Computed values

We ran DFT-PBEsol on the MoCrAl (110) surface (I4mm) (8.7 Å film) (remark: doubtful) and found that its workfunction is 4.9 eV.